Task: estimate the r2SCAN+rVV10 result for an epitaxial SrTiO3/Ge(001) junction, with 4 added O atoms (remark: it rests on a soft mode; an idealized interface; not checked against measurements).
Answer: inverse interface capacitance with relaxed ions 9.2 m²/F and added equivalent oxide thickness with relaxed ions 3.2 Å

Q: What does r2SCAN+rVV10 give for a CdO(100)/PrNbO4(110) junction?
A: The work of separation is 0.93 J/m², the shortest distance across is 2.29 Å and the interface dipole is 0.60 eV.

Task: estimate the r2SCAN+rVV10 result for a Fe(110)/SrF2(111) stack (remark: this method failed a lab check: a work of adhesion's change between two substrates).
Answer: work of separation 0.58 J/m², work of adhesion (at most twice the metal's surface energy) 0.58 J/m² and contact angle 143 degrees

Q: What does r2SCAN with HSE06 band edges give for the Mo/InGaP2(110) contact (remark: this method failed a lab check: a barrier's change between two contacts on one III–V crystal; this method failed a lab check: a barrier's change between two nitrides or other such compounds on Si or Ge)?
A: The electron barrier is 0.85 eV and the hole barrier is 0.89 eV.

Task: estimate the r2SCAN meta-GGA result for MoW on amorphous SiO2 (remark: a learned potential made the glass).
Answer: effective work function 4.078 eV, work function of the parted electrode 4.043 eV and unrelaxed work of separation 1.965 J/m²

Q: What does r2SCAN with HSE06 band edges give for NbN on CdZnTe2(110) (remark: this method failed a lab check: a barrier's change between two contacts on one III–V crystal; this method failed a lab check: a barrier's change between two nitrides or other such compounds on Si or Ge)?
A: The electron barrier is 0.66 eV and the hole barrier is 0.82 eV.

Task: estimate the r2SCAN meta-GGA result for largely disordered LaRu on amorphous Al2O3, with 2 O/nm² at the interface (remark: a learned potential made the glass).
Answer: work function of the parted electrode 2.765 eV and unrelaxed work of separation 3.163 J/m²

Q: What does HSE06 hybrid DFT give for Sn replacing Al or Ga at the interface of Al0.25Ga0.75N grown on GaN(0001) (sheet concentration of 2.85×10¹⁴ atoms/cm²)?
A: The segregation energy (from the interior of GaN) is 0.03 eV, the segregation energy (from the interior of Al0.25Ga0.75N) is -0.07 eV and the partition energy (inside Al0.25Ga0.75N less inside GaN) is 0.09 eV.